{"formula": "CrVAs₂", "sg": "Pmc2₁", "xc": "r²SCAN", "V/N [Å³/atom]": 14.5}
{"formula": "L12 NiFe₃", "case": "(111) slab, 8.1 Å film", "xc": "GGA-PBEsol", "work function φ [eV]": 5.11}
{"formula": "Ge₃C", "sg": "P6₃mc", "xc": "MACE-MPA-0 (machine-learned potential)", "formation energy [eV atom⁻¹]": 0.46}
{"formula": "In₂Al₂BP₅", "sg": "Cm", "xc": "SevenNet-0 (machine-learned potential)", "V/N [Å³/atom]": 20.5}
{"formula": "C15 ZrV2", "sg": "Fd-3m", "case": "neutral Zr vacancy, 24-atom cell, Zr-rich", "xc": "PET-OMAD-S (machine-learned potential)", "ΔE_f [eV]": 3.39}
{"formula": "CSi₅", "sg": "Amm2", "xc": "GGA-PBE", "formation energy [eV atom⁻¹]": 0.28}
{"formula": "GaAgTe₂", "sg": "I4̄2d", "xc": "GGA-PBEsol", "formation energy [eV atom⁻¹]": -0.23, "expt.": "formation enthalpy -119.6 kJ/mol (298 K, EMF)"}
{"formula": "ordered Hf₀.₅Zr₀.₅S₂", "sg": "C2/m", "case": "sheet, 2 layers", "xc": "r2SCAN+D3(BJ)", "electron affinity [eV]": 5.24}